Simulation summary

compound; space group; functional; result
CuNiP; F-43m; r2SCAN; "electron-phonon coupling constant λ 0.340; electronic mean free path at T = 300 K 8.443 nm"
MgH4O2Br2; C2/m; PBEsol; cell volume per atom 15.6 Å3/atom
SrAl2Se4; I422; PBEsol; cell volume per atom 26.0 Å3/atom
D019 WCo3; P63/mmc; HSEsol; computed band gap 0.00 eV